- monoclinic Sr6Te5 [C2/m]: r2SCAN+rVV10 bulk modulus B 31 GPa
- C9H11NOS [P-1]: r2SCAN+rVV10 bulk modulus B 11 GPa
- Zr2Nb2Pd [I4/mmm]: r²SCAN bulk modulus B 144 GPa
- cubic americium antimonide [Fm-3m]: r2SCAN+rVV10 bulk modulus B 50 GPa
- monoclinic V2P2O7 [C2/m]: r2SCAN+U bulk modulus B 135 GPa
- orthorhombic BaLaAuS3 [Pnma]: r2SCAN+rVV10 bulk modulus B 54 GPa
- monoclinic SrCaY2Se4 [P2/m]: r2SCAN+rVV10 bulk modulus B 67 GPa
- orthorhombic GdPt [Pnma]: r²SCAN bulk modulus B 108 GPa
- monoclinic thallium(III) bromide [C2/m]: r2SCAN+rVV10 bulk modulus B 14 GPa
- monoclinic LaPd3Si2 [C2/m]: r²SCAN bulk modulus B 133 GPa
- orthorhombic Ba2CaPd3O6 [Fmmm]: r²SCAN bulk modulus B 86 GPa
- monoclinic AgCuF3 [C2/m]: r²SCAN bulk modulus B 57 GPa
- orthorhombic cesium perchlorate: r²SCAN bulk modulus B 15 GPa; vs measured: bulk modulus 15 GPa
- tetragonal Rh4Ir [I4/m]: r²SCAN bulk modulus B 303 GPa
- hexagonal SrPt2P [P6222]: r²SCAN bulk modulus B 123 GPa
- Y5Au2Bi [I4/mcm]: r²SCAN bulk modulus B 65 GPa